Computed values

Mg2Pt4Si in P4/mmm | r2SCAN | energy of formation -0.80 eV/atom
Li₃TaO₄ in C2/m | r2SCAN | energy of formation -2.70 eV/atom
Ba₂Au₂Ge in Immm | r2SCAN | energy of formation -0.68 eV/atom
Rb₂MgSe₂ in Ibam | r2SCAN+rVV10 | energy of formation -1.46 eV/atom
Ag₂BeSiSe₄ in I4̄ | r2SCAN | energy of formation -0.48 eV/atom
Al₅O₆ in P2₁/m | r2SCAN | energy of formation -2.83 eV/atom
LiCuGa2O4 in Pc, no spin | HSE06 | energy of formation -1.71 eV/atom
ordered Hg₀.₇₅Zn₀.₂₅Te in I4̄2m | r2SCAN+rVV10 | energy of formation -0.25 eV/atom
TlBa3F9 in R-3m | r2SCAN | energy of formation -3.52 eV/atom
CrCo₇As₂₄ in R3̄ | r2SCAN | energy of formation -0.26 eV/atom
Ti₈Ru₁₃Ge₇ in P1 | r2SCAN | energy of formation -0.72 eV/atom
NaMg₁₅Zn₁₅GaTe₃₂ in P1 | HSEsol | energy of formation -0.77 eV/atom